First-principles data

With r²SCAN, we obtain for Li6LaCeBi4 (C2/m) (remark: doubtful: it includes the strain energy of another functional's geometry) a ΔHf of -0.88 eV atom⁻¹.
With BEEF-vdW, we obtain for Ti2TaFe (P4/mmm) (remark: doubtful: it includes the strain energy of another functional's geometry) a ΔHf of -0.15 eV atom⁻¹.